SrRuPF (P4/nmm), (101) surface, 14.5 Å film
functional: r²SCAN+SOC
work function Φ: 3.90 eV

tetragonal La1 Ni4 Si2 (I4/mcm, tetragonal), (101) surface, 7.7 Å film
functional: DFT-PBEsol
work function Φ: 3.77 eV

tetragonal In3 Mg1 Y4 (I4/mmm, tetragonal), (100) surface, 5.2 Å film
functional: N12
work function Φ: 3.27 eV

In1 Se2, V<sub>Se</sub> (q = 0) defect (next to 3 In) in a sheet, 24-atom cell
functional: DFT (LDA)
remark: doubtful
work function Φ: 5.98 eV

rhombohedral Al1 Ba2 Pt2 (R-3m, rhombohedral), (10-10) surface, 5.0 Å film
functional: DFT (r2SCAN)
remark: doubtful: the cells may differ in a second way, such as a distortion that only some of them made, so their differences needn't come from the stated change
work function Φ: 2.58 eV

MnFe4Ni5 (P4/m), (110) surface, 11.7 Å film
functional: hybrid DFT (HSE06)
work function Φ: 3.94 eV

tetragonal Pt1 Ti4 Zn1 (P4/mmm, tetragonal), (101) surface, 8.9 Å film
functional: hybrid DFT (HSE06)
work function Φ: 3.12 eV

TaIr4Al5 (P4/mmm), (101) surface, 8.7 Å film
functional: DFT (r2SCAN)
work function Φ: 4.18 eV

monoclinic Ag1 Al6 Cu2 Ni1 (Cm, monoclinic), (010) surface, 6.2 Å film
functional: optPBE-vdW
work function Φ: 4.68 eV

tetragonal Al5 Ni2 Ti1 (I4/mmm, tetragonal), (100) surface, 9.8 Å film
functional: DFT (r2SCAN)
work function Φ: 4.53 eV

tetragonal B1 Cu1 Hg2 S4 (I-4, tetragonal), (100) surface, 8.2 Å film
functional: DFT-PBEsol
remark: doubtful: a missing or small moment may come from starting with too little spin, or none
work function Φ: 5.22 eV

rhombohedral Ba1 Ge2 Ni1 (R-3m, rhombohedral), (11-20) surface, 14.2 Å film
functional: DFT-PBEsol
work function Φ: 3.26 eV

monoclinic Pd2 Pt8 Rh1 (C2/m, monoclinic), (100) surface, 6.8 Å film
functional: WC
work function Φ: 5.07 eV

Bi2Te3-type In<sub>2</sub>Te<sub>3</sub>, atomically thin sheet, 3 layers
functional: optB88-vdW
work function Φ: 5.40 eV

tetragonal Au1 La1 Pt1 Si2 (P4/nmm, tetragonal), (100) surface, 6.5 Å film
functional: DFT (r2SCAN)
work function Φ: 4.03 eV

MnFe2Ni (P3m1), (11-20) surface, 4.9 Å film
functional: hybrid DFT (HSE06)
work function Φ: 3.87 eV